DFT results

1. V3Mo2Pd [P4/mmm], neutral Mo-on-vanadium antisite (next to 4 Mo, 4 Pd and 6 V), 24-atom cell, from the pure elements: r²SCAN+SOC defect formation enthalpy ΔH_f 0.57 eV
2. (010) MnCr2WO8 surface [Cmmm], 9.6 Å film: DFT (r2SCAN) (remark: not the ground state) N(E) within ~0.2 eV of E_F 0.145 states/eV per atom, degree of spin polarisation around E_F 100 %, highest spin moment of any atom 3.095 μ_B